Calculated properties

formula; symmetry; system; theory; remark; calculated gap between filled and empty levels [eV]
stannite copper cadmium tin sulfide; I-42m; neutral Cd vacancy, supercell size: 32 atoms; PBEsol; doubtful: the moment doesn't fit the electron count, so bands are partly filled on this k-mesh; 0.000
rhombohedral Ru2BiAsO6; R3; Pb replacing As, 1-in-4 replacement; PBEsol; -; 0.000
orthorhombic cadmium mercury telluride (CdHg3Te4); Pmm2; Ga replacing Hg (site 1 of 4), 1-in-12 replacement; PBEsol; -; 0.000
4H-Ge; P63/mmc; In substituting for Ge (site 1 of 2), 1 in 32; SCAN; -; 0.000
rhombohedral Ge3Si; R-3m; neutral native Ge interstitial, supercell size: 32 atoms; PBE; -; 0.000
CrSiTe3; R-3; Al substituting for Si, 1 in 6; PBE+D3(BJ); doubtful: the moment doesn't fit the electron count, so bands are partly filled on this k-mesh; 0.000
rhombohedral In5P4As; R3m; Pb replacing In (site 1 of 5), 20% Pb-doped; revPBE+D3(BJ); -; 0.000
Ga3As2Sb; P3m1; C substituting for As (site 2 of 2), 12.5% C; PBEsol; -; 0.000
SnSi7; P-4m2; Ga substituting for Si (site 3 of 4), 7.14% Ga; LDA; -; 0.000
cubic aluminum indium phosphide (AlIn3P4); P-43m; neutral native P interstitial, supercell size: 32 atoms; PBEsol; -; 0.019
trigonal Zn3Hg3S5Se; P3m1; In replacing Zn (site 3 of 3), 1-in-9 replacement; LDA; -; 0.000
Mo3SSe3Te2; -; neutral Mo vacancy (next to 2 S, 2 Se and 2 Te) in a sheet, supercell size: 27 atoms; HSE06@PBE; doubtful: the step to a band edge, which was taken from another method's bands, may not hold here; 0.561